[r2SCAN] tetragonal C1 N1 V2(110) slab (P4/mmm, #123), 6.2 Å slab: DOS within ~0.2 eV of E_F = 0.866 states/eV per atom
[PBE+D3(BJ)] rhombohedral Al1 Ga1 Mn1 Se4 (R3m, #160), two-dimensional structure, 1-layer: DOS within ~0.2 eV of E_F = 0.267 states/eV per atom, spin polarization near E_F = 23.18 %, largest local spin magnetic moment μ_spin = 3.961 Bohr magnetons
[LDA] fcc lanthanum(001) slab, 10.3 Å slab (remark: doubtful): DOS within ~0.2 eV of E_F = 1.879 states/eV per atom
[r2SCAN] WSiGe (Pmmn), (010) surface, 16.1 Å film: DOS within ~0.2 eV of E_F = 0.442 states/eV per atom
[PBE] beta-brass (CuZn), (110) surface plane, 6.2 Å slab (remark: doubtful): DOS within ~0.2 eV of E_F = 0.372 states/eV per atom
[PBE] HfZrCu (I4mm), (100) surface, 9.5 Å film: DOS within ~0.2 eV of E_F = 0.974 states/eV per atom
[rev-vdW-DF2] rhombohedral ferrous chloride (R-3m, #166), two-dimensional structure, 3-layer-thick film: DOS within ~0.2 eV of E_F = 0.803 states/eV per atom, spin polarization near E_F = -100 %, largest local spin magnetic moment μ_spin = 3.498 Bohr magnetons
[PBEsol] fcc thorium(110) slab, 10.5 Å slab: DOS within ~0.2 eV of E_F = 1.806 states/eV per atom
[LDA] trigonal vanadium disulfide (P-3m1, #164), two-dimensional structure, 4-layer-thick film: DOS within ~0.2 eV of E_F = 0.685 states/eV per atom
[PBEsol] Cu2TlSe2 (I4/mmm), (101) surface, 3.7 Å film (remark: doubtful): DOS within ~0.2 eV of E_F = 0.246 states/eV per atom
[PW91] cubic Hf1 Os1(110) slab (Pm-3m, #221), 6.8 Å slab: DOS within ~0.2 eV of E_F = 0.849 states/eV per atom
[PBE] cubic nickel hydride(001) slab (Fm-3m, #225), 11.0 Å slab (remark: doubtful): DOS within ~0.2 eV of E_F = 0.496 states/eV per atom
[optB88-vdW] monoclinic barium pernitride(010) slab (C2/c, #15), 4.4 Å slab: DOS within ~0.2 eV of E_F = 0.636 states/eV per atom
[LDA] Co1 Ru1 Si2, film with its surfaces parallel to the (001) planes, thickness of about 9 Å, with substitution of the outermost Ru by Pd: DOS within ~0.2 eV of E_F = 0.637 states/eV per atom
[LDA (VWN)] Co3 Pd2, film with its surfaces parallel to the (001) planes, ≈8-Å-thick layer, film plane {210} in the underlying cubic frame, outermost Pd exchanged for Cu: DOS within ~0.2 eV of E_F = 1.185 states/eV per atom, spin polarization near E_F = -71.17 %, largest local spin magnetic moment μ_spin = 1.814 Bohr magnetons
[r2SCAN] hexagonal C1 Mo1 N1 Ta1 (P-6m2, #187): DOS within ~0.2 eV of E_F = 0.450 states/eV per atom